Benchmark for PbAl12O19 (P63/mmc)

Density: calculated: r2SCAN meta-GGA 4.68 g/cm³ | experiment: 4590 kg/m³, or 4.59 g/cm³